MACE-MPA-0 (machine-learned potential) run on stetindite (cerium(IV) orthosilicate), (100)-oriented surface, 10.5 Å thick finished: E_surf = 0.61 J m-2
HSE06 hybrid DFT run on monoclinic CdCl2OPb (P21/c), (010)-oriented surface, 18.1 Å thick finished: E_surf = 0.14 J m-2
DFT (PBEsol) run on BaGa4 (I4/mmm), (100) surface, 13.6 Å film finished: E_surf = 0.80 J m-2
r2SCAN+SOC run on tetragonal B2CRh2Y (I4/mmm), (100)-oriented surface, 9.4 Å thick finished: E_surf = 2.02 J m-2